Computed values

r2SCAN+rVV10 run on one N atom on suspended monolayer h-BN containing a six-atom single-ring pore edged by 6 atoms, each terminated with one H, at the saddle point for passage through the sheet (remark: changing places with one of the sheet's atoms may be far easier) finished: harmonic wavenumber of the guest with the sheet held still (highest mode) = 236 cm-1, harmonic wavenumber of the guest with the sheet held still (2nd highest mode) = 215 cm-1, harmonic wavenumber of the guest with the sheet held still (3rd highest mode, negative if imaginary) = -167 cm-1
r2SCAN+rVV10 run on one N2 molecule on free-standing pristine monolayer InSe, at the transition state for passing through (remark: bonds of the sheet break open) finished: harmonic wavenumber of the guest with the sheet held still (highest mode) = 2207 cm-1, harmonic wavenumber of the guest with the sheet held still (2nd highest mode) = 387 cm-1, harmonic wavenumber of the guest with the sheet held still (3rd highest mode) = 274 cm-1, harmonic wavenumber of the guest with the sheet held still (4th highest mode) = 107 cm-1
r2SCAN+rVV10 run on one CO2 molecule on free-standing monolayer h-BN with a 13-atom hole (the three rings about one B) whose 9 rim atoms each carry one H, at the transition state for passing through finished: harmonic wavenumber of the guest with the sheet held still (highest mode) = 2412 cm-1, harmonic wavenumber of the guest with the sheet held still (2nd highest mode) = 1356 cm-1, harmonic wavenumber of the guest with the sheet held still (3rd highest mode) = 643 cm-1, harmonic wavenumber of the guest with the sheet held still (4th highest mode) = 641 cm-1
r2SCAN+rVV10 run on atomic argon (one atom) on freestanding 1L 1H-WSe2 with one vacancy in the top Se sublayer, at the saddle point for passage through the sheet (remark: bonds of the sheet break open; new bonds form within the sheet) finished: harmonic wavenumber of the guest with the sheet held still (highest mode) = 344 cm-1, harmonic wavenumber of the guest with the sheet held still (2nd highest mode) = 208 cm-1
r2SCAN+rVV10 run on one Cl atom on free-standing graphene with a divacancy whose 4 rim atoms are replaced by N and O in turn, in its as-landed position finished: harmonic wavenumber of the guest with the sheet held still (highest mode) = 238 cm-1, harmonic wavenumber of the guest with the sheet held still (2nd highest mode) = 137 cm-1, harmonic wavenumber of the guest with the sheet held still (3rd highest mode) = 133 cm-1